First-principles data

Compound & Symmetry & System & Theory & Remark & Result & experiment \\
\hline
YRhSb & F-43m & (110) surface, 9.1 Å film & AM05 & - & work function 3.1 eV & - \\
SrBi$_2$O$_6$ & P$\bar{3}$1m & - & HSE06 & - & calculated widest gap near the Fermi level 2.937 eV; calculated gap between filled and empty levels 2.937 eV & optical gap 2.0 eV (diffuse reflectance) \\
(100)-oriented Ag$_2$InBS$_4$ surface & I$\bar{4}$ & 5.5 Å film & HSE06 & - & electron affinity 3.8 eV & - \\
(11$\bar{2}$0)-oriented YMnC$_2$ surface & P6$_3$/mmc & 8.4 Å film & HSE06 & doubtful: the result may have an error that comes from the set-up or the analysis & largest spin moment on one atom 3.097 μB & - \\
SrCa$_2$Al & - & (110) thin film, about 8 Å thick (on the ordered crystal's own axes), with La for the outermost Ca & r2SCAN & - & work function 2.9 eV & - \\
wolframite-type MgWO$_4$ & - & Mo dopant on a Mg site ($\mathrm{Mo_{Mg}}$), 1 in 4 & PBEsol+DMFT & - & largest lasting moment of a d shell in the paramagnet 2.652 μB; largest instantaneous moment of a d shell 2.862 μB & - \\
(110)-oriented BaGeP$_2$ surface & I$\bar{4}$2d & 5.1 Å film & HISS & - & ionization potential 4.7 eV & - \\
(11$\bar{2}$0)-oriented SrAuBi surface & P$\bar{6}$m2 & 9.5 Å film & r²SCAN+D3(BJ)-ATM & - & density of states within about 0.2 eV of the Fermi level 0.292 states/eV per atom & - \\
SrCuTeO6 & P312 & neutral O interstitial, 27-atom cell & r²SCAN+D3(BJ) & - & density of states within about 0.4 eV of the Fermi level 0.191 states/eV per atom; spin polarisation near the Fermi level 54.78 %; net spin moment of the cell 2.995 μB; largest spin moment on one atom 1.001 μB & - \\
Ti$_2$Ir$_2$Co$_2$ZnGa & P$\bar{4}$m2 & Al dopant on a Zn site ($\mathrm{Al_{Zn}}$), 1 in 4 & r2SCAN & - & density of states within about 0.4 eV of the Fermi level 0.336 states/eV per atom; spin polarisation near the Fermi level 57.69 %; net spin moment of the cell 5.437 μB; largest spin moment on one atom 1.175 μB & - \\
La$_4$SnPbO$_{10}$ & P2/m & - & HSE06 & - & elastic Debye temperature 404.4 K & - \\
TbAgTe2 & P-421m & - & TASK & not the ground state & magnetic moment 1.5 μB/atom & - \\
MnFeNi6 & P4/mmm & Co substituting for Ni (site 5 of 5), 8.33% Co & WC & - & density of states within about 0.4 eV of the Fermi level 0.921 states/eV per atom; spin polarisation near the Fermi level -13.71 %; net spin moment of the cell 19.88 μB; largest spin moment on one atom 3.047 μB & - \\
(110)-oriented NaAuC$_2$ surface & P4/mmm & 13.1 Å film & HSE06 & - & ionization potential 6.1 eV & - \\
Zn$_2$HgS$_3$ & P1 & - & rVV10 & - & mean distance from Zn to its 2 nearest neighbours 2.358 Å & - \\
(110)-oriented FeCo$_5$Ga$_4$ surface & P4/mmm & 6.0 Å film & HSE06 & - & density of states within about 0.2 eV of the Fermi level 0.197 states/eV per atom; spin polarisation near the Fermi level 19.61 %; largest spin moment on one atom 3.342 μB & - \\